Computed values

DFT-r2SCAN predicts that LuSiB3O8 [#14] has an intensity of the strongest IR band in the 770–1250 cm⁻¹ region relative to the total IR intensity at all frequencies of 10 %, an IR intensity of the strongest mode between 770 and 1250 cm⁻¹ of 1235 km/mol per formula unit and an integrated infrared intensity per unit volume over the 770–1250 cm⁻¹ region of 77.92 km/mol per Å³.